Calculated properties

[r2SCAN meta-GGA] NiSi (Pnma), Pt_Ni–N_Ni pair (with N off-center), MnP structure, 96-atom host supercell (remark: not checked against measurements; may include binding to the vacancy beside N; only an order of magnitude, with no vibrational entropy): log10 of the equilibrium association constant K = [XY]/([X][Y]) in dilute solution at 100 °C (pair and free-solute concentrations per host atom) = 5.1, log10 of the equilibrium association constant K = [XY]/([X][Y]) in dilute solution at 400 °C (pair and free-solute concentrations per host atom) = 3.0
[rev-vdW-DF2] SiH2CH3 adsorbed on Si-terminated TaSi2(10-12) precovered with 6.5 I per nm², slab area 1.53 × 10⁻¹⁴ cm² per cell (remark: an adsorbed state may be short-lived; the search may have missed a lower arrangement of the layer): nearest-neighbour distance from adsorbate Si to surface Si = 2.21 Å, shortest Si–Ta bond length between adsorbate and surface = 2.84 Å, shortest H–Ta bond length between adsorbate and surface = 1.92 Å, carbon–hydrogen bond length in the adsorbate = 1.10 Å, carbon–silicon bond length in the adsorbate = 1.88 Å, maximum Si-H bond length within the adsorbate = 1.60 Å
[r2SCAN with half a core hole] amorphous In-Ga oxide (In:Ga = 2:1), O atom (neighbours Ga at 1.80 Å (which has 4 O), Ga at 1.85 Å (4 O), In at 2.24 Å (6 O); 1.92 Å from the defect) at an O vacancy (charge +2; the missing O was bonded to 3 Ga; nearest metals Ga at 2.2 Å, Ga at 2.5 Å, Ga at 2.6 Å, Ga at 2.8 Å and Ga at 3.1 Å), 1 eV broadening, energy scale calibrated to ZnO's measured peak (remark: not checked against measurements; a learned potential made the glass; the structure isn't a minimum in HSE06): maximum cross-section σ_max of the 1st of 4 O K-edge absorption peaks = 1.13 Mb, O K-edge XAS peak cross-section (peak 2 of 4) = 0.84 Mb, O K-edge NEXAFS cross section at the 3rd of 4 maxima = 0.58 Mb, cross section at the 4th of 4 maxima in the O K-edge XANES = 0.51 Mb
[DD-PBE0 on HSE06 geometries] diamond cubic Si (Fd-3m), Bi_{Si}–V_{Si} center, charge -1, spin 1, about C3v symmetry, nucleus: Si with 3 Si at 2.34 Å and 1 Bi at 2.71 Å, 4.51 Å from the atom with the most spin, mean of 3 alike (remark: the isotropic part lacks core polarization): ²⁹Si Fermi contact term = -12.6 MHz, anisotropic ²⁹Si hyperfine constant b (A∥ = a + 2b) = -3.26 MHz
[r2SCAN+rVV10] vitreous TiSi2O6, one Kr atom (remark: not checked against measurements; a learned potential made the glass; in some cells counted from a lower form of the glass): energy barrier for diffusion along the easiest path through the glass (highest point minus lowest-energy site, median of 5 supercells) = 2.09 eV, median ZPE-corrected diffusion barrier over 5 cells, from the most stable site to the highest point of the easiest path through the amorphous network = 2.11 eV
[CCSD(T) with measured sublimation enthalpies] reaction of WF6 gas with 6 Al(CH3)3 gas to form solid tungsten, 6 Al(CH3)2F(g) and 3 C2H6(g): ΔHr at 298 K = -8.54 eV
[r2SCAN+rVV10] amorphous form of HfOF2, ligand transfer F* + SiHCl(CH3)2 → Cl* + SiHF(CH3)2, which hands Cl to a top Hf atom (originally bonded to 6 F), periodic surface cell, 1.39 nm² in area (remark: this method missed its lab check on barriers; a higher saddle may lie on the way; one site of one small amorphous model; the barrier may be largely the molecule's release from another site): activation energy Ea, referenced to the adsorbed state = 1.03 eV, relative energy of the transition state, with the separated reactants as zero = 0.04 eV, reverse barrier from the adsorbed products = 0.85 eV
[r2SCAN meta-GGA] interstitial F at the coincidence interface of tetragonal MoSi2(110) with N-terminated wurtzite AlN(000-1), one solute atom per 0.71 nm², with AlN strained -2.8% and -3.1% to fit a 4:9 surface-cell match at 0.1° rotation (remark: not checked against measurements; an idealized interface, with no sites tried inside the AlN): minimum segregation energy over all sites, referenced to an interstitial site in bulk MoSi2 (negative = attractive) = -5.64 eV
[r2SCAN+rVV10] clean Cu2O(111) slab, surface Cu atom (bonded to O, and to C of the adsorbate; 0.5 Å below the adsorbate-free surface's top heavy atom) beside intact adsorbed hexafluoroacetylacetone (enol), surface concentration Γ = 0.81 nm⁻² (remark: another termination may be more stable; the surface is metastable, as it has a lower form; includes a rearrangement of the slab; at best metastable, as a reacted form is lower): length of the Cu–O bond = 1.88 Å, substrate–adsorbate bond distance d(Cu–C) = 1.99 Å
[rev-vdW-DF2] the reaction Al(N(CH3)2)(acac)* → Al(N(CH3)2)* + acac* on Al/Cu-terminated η2-CuAl(001) (axes b < c < a), acac: acetylacetonate: Al-O separation at the saddle point for the dissociating bond = 2.50 Å, ν_imag of the transition state (magnitude, slab frozen) = 55 1/cm, net QTAIM charge on the adsorbate in the transition state = -1.52 e, zero-point vibrational energy correction to the forward reaction barrier = -0.11 eV
[rev-vdW-DF2] hydroxylated α-Al2O3(0001), with 15.3 bridging OH per nm², band of the skeletal bend at CH bonded to two C and Ru (mixed with the antisymmetric Ru-C stretch of CH bonded to two C and Ru; one mode per cell) at the reacting site after the step O-H* + Ru(EtCp)2 → O-Ru(EtCp)* + EtCpH, 1.4 nm² cell (remark: such values missed their lab check in r2SCAN+rVV10; the product may have lower forms): wave number (harmonic) = 558 1/cm
[r2SCAN meta-GGA] a-InZnO (In:Zn = 2:1), O atom (bonded to 3 In at 2.06 to 2.09 Å), quenched sample no. 8, free of defects (remark: such values missed their lab check; a learned potential made the glass): ¹⁷O quadrupolar coupling constant C_Q = 5.18 MHz, EFG asymmetry parameter η = 0.33
[ωB97M-V//r2SCAN+rVV10] hexafluorobutadiene adsorbed on bare GaN(10-10), non-dissociative adsorption, θ = 1.01 nm⁻² (remark: not checked against measurements): adsorption energy E_ads (negative = exothermic) = -3.76 eV
[DD-PBE0 on HSE06 geometries] MgO (Fm-3m), Pt_{Mg}, charge 0, spin 1, about Oh symmetry, nucleus: Mg with 6 O at 2.02 to 2.11 Å, 4.25 Å from the atom with the most spin, mean of 6 alike (remark: the isotropic part lacks core polarization): isotropic HFCC of magnesium-25 = -2.13 MHz, anisotropic ²⁵Mg hyperfine coupling constant b (A∥ = a + 2b) = -0.25 MHz
[r2SCAN+rVV10] fluorinated monoclinic HfO2(-111), with 18.3 F per nm², reaction HfCl* + F* + HCl(g) → HfCl2* + HF(g) at a top Hf atom (originally bonded to 6 F; already out on the surface, 6.3 Å from its lattice site), in a rebuilt form of the surface, 1.31 nm² cell (remark: not checked against measurements; the surface has many rebuilt forms, and lower ones may exist; the surface is metastable, as it has a lower form): ΔE_rxn for the ligand-uptake step = 0.25 eV
[DFT (PBEsol)] N on an interstitial site of the Al-terminated θ-CuAl2(001) / Ta-terminated WC-type TaN(0001) coincidence interface, one solute atom per 1.08 nm², with TaN strained 0.1% and -3.7% to fit a 3:15 surface-cell match at 15° rotation (remark: not checked against measurements; an idealized interface, with no sites tried inside the TaN): minimum segregation energy over all sites, referenced to an interstitial site in bulk CuAl2 (negative = attractive) = -0.47 eV